monoclinic HfO2, (Mg_Hf–Ba_Hf) defect complex by HSE06 (remark: the host may rearrange around Ba_Hf–Mg_Hf(0); the host may rearrange around Ba_Hf(0)) => E_bind (neutral pair from neutral constituents, energy released on pairing) 1.66 eV